DFT results

1. Zr2VRe3 (P63/mmc, hexagonal): PBE maximum local spin moment 0.000 Bohr magnetons
2. Lu3NiGa10 (Cm, monoclinic): PBE maximum local spin moment 0.000 Bohr magnetons
3. MnTl2O4 (Fd-3m, cubic): r²SCAN maximum local spin moment 4.450 Bohr magnetons
4. Ca3MnIrO6 (R-3c, rhombohedral): r²SCAN maximum local spin moment 4.290 Bohr magnetons